Calculated properties

DFT-r2SCAN gives monoclinic Pd4Rh in C2/m, no. 12 a calculated band gap of 0.00 eV.
DFT-PBEsol gives tetragonal AgCa2GaSe4 in I-42m, no. 121 a calculated band gap of 1.28 eV.
DFT-r2SCAN gives monoclinic ordered CuGa2PSe0.5S1.5 in C2, no. 5 a direction-averaged hole mass mh (harmonic mean) of 0.378 m_0, a modulus of rigidity (Hill average) of 42.31 GPa, a polycrystalline Young's modulus (Hill) of 108.5 GPa, a mixing energy relative to CuGa2PSe2 and CuGa2PS2 in the I-4m2 structure of 0.805 meV per atom, a Poisson's ratio νH in the Hill approximation of 0.282 and an isotropic aggregate VP of 5.553 km s⁻¹.
DFT-HSE06 predicts that a (11-20) slab of rhombohedral AuInLaPd in R3m, no. 160 (4.7 Å slab) (remark: doubtful: it includes the strain energy of another functional's geometry) has a surface energy σ of 0.87 J m-2.
DFT-HSE06 predicts that the neutral Sr vacancy (V_Sr) in orthorhombic Pd4SiSr in Pmma, no. 51 (24-atom cell, chemical potentials of the pure elements) (remark: doubtful: it includes the strain energy of another functional's geometry) has a defect formation energy of 3.71 eV.
DFT-HSE06 gives a (110) film of Cr4Al (about 9 Å thick ({310} on the underlying cubic axes), with Mo for the outermost Cr) a density of states within about 0.2 eV of the Fermi energy of 0.483 states/eV per atom.
DFT-PBEsol gives a slab cut parallel to the (110) plane of NbO4Ti (film thickness ca. 7 Å, Miller indices {100} referred to the underlying tetragonal lattice) a density of states within about 0.2 eV of the Fermi energy of 0.316 states/eV per atom.
DFT-r2SCAN gives the (10-10) surface of Mn5Ir in P-62m (3.8 Å film) (remark: doubtful) a vacuum work function of 3.83 eV.